PW6B95-D3(BJ)//ωB97X-D3(BJ) predicts that the product complex of the gas-phase ligand exchange Pt(MeCp)(CH3)3 + AlI3 → Pt(MeCp)(CH3)2I + Al(CH3)I2 (spin multiplicity 1) (remark: not checked against measurements; a run didn't converge) has a relative enthalpy ΔH at 298 K (isolated reactants taken as zero) of -94.5 kJ mol⁻¹.

PBE0-D3(BJ)//ωB97X-D3(BJ) predicts that the post-reaction complex of the ligand exchange HfF4 + Al(C2H5)3 → Hf(C2H5)F3 + Al(C2H5)2F in the gas phase (spin multiplicity 1) (remark: not checked against measurements) has a relative enthalpy ΔH at 298 K (isolated reactants taken as zero) of -132.7 kJ mol⁻¹.

r2SCAN-D4//ωB97X-D3(BJ) gives an intermediate of the gas-phase oxidative addition Pt(CH3)2 + SiH2Cl2 → Pt(SiH2Cl)(CH3)2Cl (singlet, with both the old and the new bonds) (remark: not checked against measurements) a relative enthalpy ΔH at 298 K (isolated reactants taken as zero) of -115.0 kJ mol⁻¹.

r2SCAN-D4//ωB97X-D3(BJ) predicts that the reactant complex of the gas-phase ligand exchange MoOCl4 + SiH3N(CH3)2 → MoO(N(CH3)2)Cl3 + SiH3Cl (spin multiplicity 1) (remark: not checked against measurements) has a relative enthalpy ΔH at 298 K (isolated reactants taken as zero) of -46.3 kJ mol⁻¹.